Calculated properties

| compound | system | method | remark | result |
|---|---|---|---|---|
| gas-phase dissociation SiMe3Br⁺ → SiMe3 + Br⁺ | - | ωB97M-V//ωB97X-D3(BJ) | not checked against measurements | 0 K dissociation energy 6.34 eV |
| aqueous-phase scission of the tin–oxygen bond in Sn(OH)2F-OSn(OH)3 (a molecular model for SnO2) by the F⁻ ion | 3 additional explicit water molecules, 1 M etchant, pathway in which the metal first binds the incoming group | PBE0-D3(BJ)/SMD//B3LYP-D4 | this method missed its lab check; the change with temperature is unreliable; the metal has fewer neighbors than in many solids, so may react far more easily than its film; the metal may hold too few waters; ωB97M-V's barriers on metals are below measured ones; forms with a further bridge, which can be much lower, were left out | log10 of the per-bond transition state theory rate in s⁻¹ at 80 °C in 1 M etchant 5.4 |